First-principles data

At the DFT-HSE06 level, a slab model of the (110) surface of CaTe (about 9 Å thick, with cadmium in place of the outermost calcium) shows an ionization potential of 5.82 eV.
According to DFT-HSE06, trigonal AsGaIn2Sb2 (11-20) [P3m1] (d_slab = 6.7 Å) has an ionization potential of 5.13 eV.
At the HSE06@PBE level, monoclinic HfO4Sn (100) [P2_1/m] (d_slab = 11.3 Å) shows an ionization potential of 8.15 eV.
At the PBE+D3(BJ) level, a sheet of Bi4Sb2Te9 [C2/m] (1 layer) shows an ionization potential of 5.13 eV.
According to rSCAN, wurtzite AsGa (10-10) [P6_3mc] (d_slab = 13.8 Å) has an ionization potential of 5.16 eV. In the lab, AsGa (phase not stated) shows an ionisation energy of 5.47 eV (photothreshold).
At the rev-vdW-DF2 level, a sheet of ZrSSe [P3m1] (1 layer) (remark: doubtful) shows an ionization potential of 5.96 eV.
According to DFT-PBE, a slab model of the (0001) surface of In2O3 (about 10 Å thick, with yttrium in place of the outermost indium) has an ionization potential of 3.67 eV.
At the DFT-PBEsol level, rhombohedral ordered SnSe0.5Te0.5 (11-20) [R-3m] (d_slab = 8.6 Å) shows an ionization potential of 4.51 eV.
At the DFT-r2SCAN level, trigonal AgCl2Cu (11-20) [P3m1] (d_slab = 7.9 Å) shows an ionization potential of 5.57 eV.
At the DFT-PBEsol level, the (11-20) surface of NaSbTe2 [R-3m] (10.9 Å film) shows an ionization potential of 4.55 eV.
According to HSE06@PBE, orthorhombic ordered Sn0.25Si0.75 (001) [Cmcm] (d_slab = 6.0 Å, hydrogen termination) has an ionization potential of 5.14 eV.
At the DFT-PBEsol level, the (001) surface of rock-salt CaS [Fm-3m] (14.1 Å film) shows an ionization potential of 4.85 eV.